formula  symmetry  system  theory  remark  ZPL (h⁺ capture at q = -1) [eV]  lattice reorganization energy λ (h⁺ capture, initial q = -1) [eV]  average phonon energy ⟨ħω⟩ for hole trapping at a defect of charge -1 [meV]  lower limit of the Huang-Rhys parameter for hole capture at q = -1  crossing-point barrier for nonradiative multiphonon hole capture by the center in charge state -1 [eV]  emission bandwidth at 300 K for hole capture by a center of charge -1 [eV]
4H-silicon carbide  -  In_C, Wyckoff 2b site, 4-fold coordinated by Si, mean neighbour distance 1.88 Å  r2SCAN with HSE06 band edges  this method missed its lab check on levels  2.22  0.31  82  3.8  2.92  0.39
alpha-Si3N4  P31c  H on N's site, on the 2a site with 3 Si neighbours at a mean 1.73 Å  r2SCAN with HSE06 band edges  a charge may not be stable  4.26  1.07  89  12.0  2.39  0.75